crystal  space group  theory  result
FeRh2O6  P-31m  r2SCAN+U  field gradient Vzz (Fe) 0.19 ×10²¹ V/m²; field gradient's asymmetry (Fe) 0.00; field gradient Vzz (Rh) 3.26 ×10²¹ V/m²; field gradient's asymmetry (Rh) 0.00; field gradient Vzz (O) -6.76 ×10²¹ V/m²; field gradient's asymmetry (O) 0.15
C28H18Br4CuF2N2O2  C2  r2SCAN+rVV10  field gradient Vzz (N) -4.78 ×10²¹ V/m²; field gradient's asymmetry (N) 0.33; quadrupole coupling size (N) 2.36 MHz; highest NQR line (N) 1.97 MHz; field gradient Vzz (Cu) 8.03 ×10²¹ V/m²; field gradient's asymmetry (Cu) 0.81
Gd2Mg3Ni2  Cmmm  r²SCAN  field gradient Vzz (Gd) 3.46 ×10²¹ V/m²; field gradient's asymmetry (Gd) 0.55; quadrupole coupling size (Gd) 106 MHz; highest NQR line (Gd) 55.7 MHz; field gradient Vzz (Ni) 5.60 ×10²¹ V/m²; field gradient's asymmetry (Ni) 0.78
TiPd2Au  Pmmn  r²SCAN  field gradient Vzz (Ti) 2.18 ×10²¹ V/m²; field gradient's asymmetry (Ti) 0.20; quadrupole coupling size (Ti) 13.0 MHz; highest NQR line (Ti) 2.77 MHz; field gradient Vzz (Pd) -1.07 ×10²¹ V/m²; field gradient's asymmetry (Pd) 0.02
AgTaO3  R-3  r²SCAN  field gradient Vzz (O) 1.65 ×10²¹ V/m²; field gradient's asymmetry (O) 0.53; quadrupole coupling size (O) 1.02 MHz; highest NQR line (O) 0.292 MHz
Ir4PdIn5  P4/mmm  r²SCAN  field gradient Vzz (Pd) 3.50 ×10²¹ V/m²; field gradient's asymmetry (Pd) 0.00; quadrupole coupling size (Pd) 55.8 MHz; highest NQR line (Pd) 16.7 MHz
LiY4ZnAl2  R-3m  r²SCAN  field gradient Vzz (Li) -0.02 ×10²¹ V/m²; field gradient Vzz (Zn) 0.25 ×10²¹ V/m²; field gradient's asymmetry (Zn) 0.00; quadrupole coupling size (Zn) 0.730 MHz; highest NQR line (Zn) 0.219 MHz; field gradient Vzz (Al) 0.25 ×10²¹ V/m²
Y2Pd3AgSi4  P-4m2  r²SCAN  field gradient Vzz (Y) 2.83 ×10²¹ V/m²; field gradient's asymmetry (Y) 0.23; field gradient Vzz (Ag) -1.38 ×10²¹ V/m²; field gradient's asymmetry (Ag) 0.00
Ba2CdReO6  Fm-3m  r²SCAN  field gradient Vzz (Ba) -2.24 ×10²¹ V/m²; field gradient's asymmetry (Ba) 0.00; quadrupole coupling size (Ba) 12.8 MHz; highest NQR line (Ba) 6.39 MHz; field gradient Vzz (Cd) -0.51 ×10²¹ V/m²; field gradient's asymmetry (Cd) 0.00
YPt2In2  P-3m1  r²SCAN  field gradient Vzz (Y) 14.9 ×10²¹ V/m²; field gradient's asymmetry (Y) 0.00; field gradient Vzz (In) -17.3 ×10²¹ V/m²; field gradient's asymmetry (In) 0.00; quadrupole coupling size (In) 323 MHz; highest NQR line (In) 53.8 MHz
Y6Pt13Al4  Im-3m  r²SCAN  field gradient Vzz (Y) 4.71 ×10²¹ V/m²; field gradient's asymmetry (Y) 0.00; field gradient Vzz (Al) 4.66 ×10²¹ V/m²; field gradient's asymmetry (Al) 0.00; quadrupole coupling size (Al) 16.5 MHz; highest NQR line (Al) 4.96 MHz
MoFe2  Fd-3m  r²SCAN  field gradient Vzz (Mo) 0.00 ×10²¹ V/m²; field gradient Vzz (Fe) -4.19 ×10²¹ V/m²; field gradient's asymmetry (Fe) 0.00
Ti2C  Pbcn  r²SCAN  field gradient Vzz (Ti) 7.09 ×10²¹ V/m²; field gradient's asymmetry (Ti) 0.87; quadrupole coupling size (Ti) 42.3 MHz; highest NQR line (Ti) 8.34 MHz; field gradient Vzz (C) -0.42 ×10²¹ V/m²; field gradient's asymmetry (C) 0.64
Au7Zn  Fm-3m  r²SCAN  field gradient Vzz (Zn) 0.00 ×10²¹ V/m²
Sc8P3NSe3  R-3m  r²SCAN  field gradient Vzz (P) -0.93 ×10²¹ V/m²; field gradient's asymmetry (P) 0.52; field gradient Vzz (N) 0.16 ×10²¹ V/m²; field gradient's asymmetry (N) 0.00; quadrupole coupling size (N) 0.078 MHz; highest NQR line (N) 0.059 MHz
TlBaNbSe4  P2_1/m  r2SCAN+rVV10  field gradient Vzz (Nb) -3.10 ×10²¹ V/m²; field gradient's asymmetry (Nb) 0.69; quadrupole coupling size (Nb) 24.0 MHz; highest NQR line (Nb) 3.84 MHz
ordered LaMg0.5Zn1.5Pt2  P-4m2  r²SCAN  field gradient Vzz (La) 2.30 ×10²¹ V/m²; field gradient's asymmetry (La) 0.41; quadrupole coupling size (La) 11.4 MHz; highest NQR line (La) 2.41 MHz; field gradient Vzz (Mg) -0.13 ×10²¹ V/m²; field gradient's asymmetry (Mg) 0.00
KHgCrF6  P-31c  r2SCAN+U  field gradient Vzz (K) -0.198 ×10²¹ V/m²; field gradient's asymmetry (K) 0.01; quadrupole coupling size (K) 0.289 MHz; highest NQR line (K) 0.145 MHz; field gradient Vzz (Cr) 0.26 ×10²¹ V/m²; field gradient's asymmetry (Cr) 0.03
Co2PtTe4  Fd-3m  r²SCAN  field gradient Vzz (Co) -1.52 ×10²¹ V/m²; field gradient's asymmetry (Co) 0.00; quadrupole coupling size (Co) 15.5 MHz; highest NQR line (Co) 3.31 MHz; field gradient Vzz (Pt) 0.00 ×10²¹ V/m²; field gradient Vzz (Te) 9.62 ×10²¹ V/m²
Nb3Mn8Al  Cm  r²SCAN  field gradient Vzz (Al) 0.95 ×10²¹ V/m²; field gradient's asymmetry (Al) 0.98; quadrupole coupling size (Al) 3.35 MHz; highest NQR line (Al) 0.890 MHz
CaAg2Ga3  P6/mmm  r²SCAN  field gradient Vzz (Ga) -3.26 ×10²¹ V/m²; field gradient's asymmetry (Ga) 0.42; quadrupole coupling size (Ga) 13.5 MHz; highest NQR line (Ga) 6.94 MHz
C7H8ClNO6  P-1  r2SCAN+rVV10  field gradient Vzz (N) 2.26 ×10²¹ V/m²; field gradient's asymmetry (N) 0.23; quadrupole coupling size (N) 1.12 MHz; highest NQR line (N) 0.901 MHz; field gradient Vzz (Cl) 0.34 ×10²¹ V/m²; field gradient's asymmetry (Cl) 0.87
La2Ir4AuAs3  P-4m2  r²SCAN  field gradient Vzz (La) 3.68 ×10²¹ V/m²; field gradient's asymmetry (La) 0.49; quadrupole coupling size (La) 18.3 MHz; highest NQR line (La) 3.83 MHz
C14 Laves phase NbFe2  P6_3/mmc  r²SCAN  field gradient Vzz (Nb) 0.16 ×10²¹ V/m²; field gradient's asymmetry (Nb) 0.00; quadrupole coupling size (Nb) 1.21 MHz; highest NQR line (Nb) 0.201 MHz
Na2CeF6  P321  r²SCAN  field gradient Vzz (Na) 0.99 ×10²¹ V/m²; field gradient's asymmetry (Na) 0.00; quadrupole coupling size (Na) 2.48 MHz; highest NQR line (Na) 1.24 MHz; field gradient Vzz (Ce) 2.99 ×10²¹ V/m²; field gradient's asymmetry (Ce) 0.00
C12H14Cl2N2OS  P-1  r2SCAN+rVV10  field gradient Vzz (O) -15.2 ×10²¹ V/m²; field gradient's asymmetry (O) 0.08; quadrupole coupling size (O) 9.44 MHz; highest NQR line (O) 2.83 MHz; field gradient Vzz (S) 20.4 ×10²¹ V/m²; field gradient's asymmetry (S) 0.73
FeRu5Ga4  P4/mmm  r²SCAN  field gradient Vzz (Fe) 1.25 ×10²¹ V/m²; field gradient's asymmetry (Fe) 0.47
BaAl2Te4  P4/nbm  r2SCAN+rVV10  field gradient Vzz (Ba) 4.12 ×10²¹ V/m²; field gradient's asymmetry (Ba) 0.00; quadrupole coupling size (Ba) 23.5 MHz; highest NQR line (Ba) 11.8 MHz; field gradient Vzz (Te) -25.0 ×10²¹ V/m²; field gradient's asymmetry (Te) 0.41
GdVOSe2  C2/m  r²SCAN  field gradient Vzz (Gd) 17.9 ×10²¹ V/m²; field gradient's asymmetry (Gd) 0.35; quadrupole coupling size (Gd) 549 MHz; highest NQR line (Gd) 280 MHz; field gradient Vzz (O) -2.18 ×10²¹ V/m²; field gradient's asymmetry (O) 0.56
AgMgF6  P-31c  r²SCAN  field gradient Vzz (Ag) -19.3 ×10²¹ V/m²; field gradient's asymmetry (Ag) 0.12; field gradient Vzz (Mg) -1.73 ×10²¹ V/m²; field gradient's asymmetry (Mg) 0.13; quadrupole coupling size (Mg) 8.32 MHz; highest NQR line (Mg) 2.49 MHz
HoPt2  Fd-3m  r²SCAN  field gradient Vzz (Ho) 0.00 ×10²¹ V/m²
Sr2BiSb2  Immm  r2SCAN+rVV10  field gradient Vzz (Sr) 1.86 ×10²¹ V/m²; field gradient's asymmetry (Sr) 0.11; quadrupole coupling size (Sr) 13.7 MHz; highest NQR line (Sr) 2.28 MHz; field gradient Vzz (Bi) -126 ×10²¹ V/m²; field gradient's asymmetry (Bi) 0.46